DFT results

Q: What does PBEsol on HSE06 geometries give for Si_N–Ti_Si in β-trisilicon tetranitride (P6₃/m) (charge +3, spin 1, on the N site with 3 Si at a mean 1.74 Å, about Cs symmetry, nucleus: Si with 4 N at 1.72 to 1.78 Å, 3.99 Å from the atom with the most spin, mean of 2 alike)?
A: The net spin on the atom (in its Voronoi cell) is 0.005 electrons.

Task: estimate the HSE result for Li_Mg–Sc_Mg in rock-salt magnesia (charge +1, spin 1/2, about Cs symmetry, nucleus: Sc with 6 O at 2.06 to 2.13 Å, part of the defect, 3.6 Å from the atom with the most spin) (remark: HSE06, which gave the structure, may spread the hole too far).
Answer: net spin on the atom (in its Voronoi cell) -0.001 electrons and net d spin on the atom (in its PAW sphere) -0.001 electrons

Q: What does PBEsol on HSE06 geometries give for V_O–V_Si in zirconium orthosilicate (I4₁/amd) (charge -3, spin 1/2, about Cs symmetry, nucleus: Zr with 7 O at 2.14 to 2.30 Å, with the most spin)?
A: The net spin on the atom (in its Voronoi cell) is 0.459 electrons.

Q: What does PBEsol on HSE06 geometries give for Al_Si–Si_Hf in hafnium orthosilicate (I4₁/amd) (charge 0, spin 1/2, about C1 symmetry, nucleus: Al with 4 O at 1.73 to 1.87 Å, part of the defect, 1.87 Å from the atom with the most spin) (remark: a lower, rearranged state exists)?
A: The net spin on the atom (in its Voronoi cell) is 0.000 electrons.

Q: What does r2SCAN on HSE06 geometries give for a Zr_C center in diamond (carbon) (charge -1, spin 1/2, about D2d symmetry, nucleus: C with 4 C at 1.51 to 1.54 Å, 5.07 Å from the atom with the most spin, mean of 8 alike)?
A: The net spin on the atom (in its Voronoi cell) is 0.002 electrons.

Q: What does PBEsol on HSE06 geometries give for S_O–Zr_Si in quartz (silicon dioxide) (P3₂21) (charge -1, spin 1/2, about C1 symmetry, nucleus: Zr with 3 O at 1.97 to 2.00 Å and 1 S at 2.47 Å, part of the defect and with the most spin)?
A: The net spin on the atom (in its Voronoi cell) is 0.547 electrons.

Task: estimate the HSE result for the complex formed by a vanadium atom occupying a silicon lattice site and hydrogen in an interstitial position in 4H-carborundum (4H polytype, charge +1, spin 1/2, on the quasi-cubic site of Si, about C1 symmetry, nucleus: Si with 4 C at 1.85 to 1.95 Å and 1 V at 2.62 Å, 2.62 Å from the atom with the most spin).
Answer: net spin on the atom (in its Voronoi cell) 0.015 electrons, net s spin on the atom (in its PAW sphere) 0.003 electrons, net p spin on the atom (in its PAW sphere) -0.001 electrons and net d spin on the atom (in its PAW sphere) 0.008 electrons

Task: estimate the r2SCAN on HSE06 geometries result for Ti_Hf–Y_Zr in hafnium zirconate (Pc) (polar orthorhombic phase, Hf and Zr in alternate (001) planes, charge 0, spin 1/2, about C1 symmetry, nucleus: Y with 8 O at 2.16 to 3.02 Å, part of the defect, 2.38 Å from the atom with the most spin) (remark: a lower, rearranged state exists).
Answer: net spin on the atom (in its Voronoi cell) -0.001 electrons

Q: What does HSE give for F_O–Y_Hf in monoclinic hafnium dioxide (P2₁/c) (charge +1, spin 1/2, on the O site with 3 Hf at a mean 2.08 Å, about C1 symmetry, nucleus: Hf with 7 O at 2.04 to 2.24 Å, 2.15 Å from the atom with the most spin)?
A: The net spin on the atom (in its Voronoi cell) is -0.012 electrons, the net p spin on the atom (in its PAW sphere) is -0.001 electrons and the net d spin on the atom (in its PAW sphere) is -0.012 electrons.

Task: estimate the DD-PBE0 on HSE06 geometries result for N_O–N_O in A-lanthanum(III) oxide (charge +3, spin 1/2, on the O site with 4 La at a mean 2.39 Å and the O site with 4 La at a mean 2.39 Å, about Ci symmetry, nucleus: La with 6 O at 2.34 to 2.71 Å and 1 N at 2.98 Å, 2.98 Å from the atom with the most spin, mean of 2 alike).
Answer: net spin on the atom (in its Voronoi cell) 0.000 electrons

Q: What does r2SCAN on HSE06 geometries give for Mg on Ga's site next to a vacancy of P in zinc-blende GaP (F-43m) (charge -1, spin 1/2, about Cs symmetry, nucleus: Ga with 3 P at 2.38 to 2.46 Å, 3.62 Å from the atom with the most spin, mean of 2 alike)?
A: The net spin on the atom (in its Voronoi cell) is 0.061 electrons.

Q: What does r2SCAN on HSE06 geometries give for F_N–Zn_Ga in alpha-gallium(III) nitride (charge 0, spin 1/2, about C1 symmetry, nucleus: F with 2 Ga at 1.98 to 1.99 Å and 1 Zn at 2.20 Å, part of the defect, 2.64 Å from the atom with the most spin) (remark: this charge is never the stable one)?
A: The net spin on the atom (in its Voronoi cell) is 0.121 electrons.

Q: What does HSE give for Cl_O–Nb_Zr in monoclinic zirconium oxide (P2₁/c) (charge -1, spin 1/2, on the O site with 3 Zr at a mean 2.09 Å, about C1 symmetry, nucleus: Nb with 6 O at 2.12 to 2.34 Å and 1 Cl at 2.39 Å, part of the defect and with the most spin)?
A: The net spin on the atom (in its Voronoi cell) is 0.852 electrons, the net s spin on the atom (in its PAW sphere) is 0.005 electrons, the net p spin on the atom (in its PAW sphere) is 0.008 electrons and the net d spin on the atom (in its PAW sphere) is 0.807 electrons.

Q: What does PBEsol on HSE06 geometries give for Y on Al's site next to Y on Al's site in wurtzite AlN (P63mc) (charge -1, spin 1/2, about Cs symmetry, nucleus: Al with 4 N at 1.86 to 1.94 Å, 3.08 Å from the atom with the most spin)?
A: The net spin on the atom (in its Voronoi cell) is 0.112 electrons.

Task: estimate the HSE result for B_N–Mg_B in h-boron nitride (at the measured lattice, charge +2, spin 1/2, about Cs symmetry, nucleus: Mg with 3 N at 2.15 to 2.18 Å and 1 B at 2.28 Å, part of the defect, 2.28 Å from the atom with the most spin).
Answer: net spin on the atom (in its Voronoi cell) 0.067 electrons, net s spin on the atom (in its PAW sphere) 0.010 electrons, net p spin on the atom (in its PAW sphere) 0.004 electrons and net d spin on the atom (in its PAW sphere) 0.005 electrons

Task: estimate the PBEsol on HSE06 geometries result for a Zn_Y center in cubic yttrium(III) oxide (charge -2, spin 1/2, on the Y site with 6 O at a mean 2.28 Å, about C1 symmetry, nucleus: Y with 6 O at 2.25 to 2.35 Å, 3.17 Å from the atom with the most spin) (remark: this charge is never the stable one).
Answer: net spin on the atom (in its Voronoi cell) 0.073 electrons

Task: estimate the DD-PBE0 on HSE06 geometries result for an Ir_Si center in zinc-blende SiGe (an ordered alloy, charge 0, spin 1/2, about C3v symmetry, nucleus: Ir with 4 Ge at 2.38 to 2.39 Å, part of the defect and with the most spin).
Answer: net spin on the atom (in its Voronoi cell) 0.268 electrons

Q: What does r2SCAN on HSE06 geometries give for a Pd_Ga center in zinc-blende gallium(III) arsenide (charge 0, spin 3/2, about Td symmetry, nucleus: Ga with 4 As at 2.45 Å, 6.94 Å from the atom with the most spin, mean of 12 alike) (remark: the ground state is unsure)?
A: The net spin on the atom (in its Voronoi cell) is -0.001 electrons.

Task: estimate the HSE result for a Moᵢ center in α-aluminium oxide (charge +2, spin 1, about S6 symmetry, nucleus: Mo with 6 O at 2.07 Å and 2 Al at 2.30 Å, part of the defect and with the most spin).
Answer: net spin on the atom (in its Voronoi cell) 1.540 electrons, net s spin on the atom (in its PAW sphere) 0.005 electrons, net p spin on the atom (in its PAW sphere) -0.001 electrons, net d spin on the atom (in its PAW sphere) 1.392 electrons and net f spin on the atom (in its PAW sphere) 0.001 electrons

Task: estimate the PBEsol on HSE06 geometries result for Au_Si–Feᵢ in diamond cubic elemental silicon (charge +1, spin 1, about Cs symmetry, nucleus: Au with 4 Si at 2.33 to 2.49 Å and 1 Fe at 2.59 Å, part of the defect, 2.59 Å from the atom with the most spin) (remark: another electronic state than HSE06's; may be spin-contaminated).
Answer: net spin on the atom (in its Voronoi cell) -0.061 electrons

Task: estimate the HSE result for Ag on Sn's site in rutile SnO2 (P42/mnm) (charge -1, spin 1, about D2h symmetry, nucleus: Sn with 6 O at 2.06 to 2.07 Å, 5.86 Å from the atom with the most spin, mean of 12 alike).
Answer: net spin on the atom (in its Voronoi cell) 0.000 electrons

Task: estimate the PBEsol on HSE06 geometries result for a Bi_Ga center in beta-gallia (charge +1, spin 1/2, on the Ga site with 6 O at a mean 2.00 Å, about Cs symmetry, nucleus: Bi with 6 O at 2.14 to 2.25 Å, part of the defect and with the most spin).
Answer: net spin on the atom (in its Voronoi cell) 0.186 electrons

Task: estimate the HSE result for B_Si–F_O in disilicon dinitride oxide (Cmc2₁) (charge -1, spin 1/2, about C1 symmetry, nucleus: Si with 1 F at 1.69 Å and 3 N at 1.79 to 1.91 Å, with the most spin) (remark: this charge is never the stable one).
Answer: net spin on the atom (in its Voronoi cell) 0.548 electrons, net s spin on the atom (in its PAW sphere) 0.108 electrons, net p spin on the atom (in its PAW sphere) 0.124 electrons and net d spin on the atom (in its PAW sphere) 0.020 electrons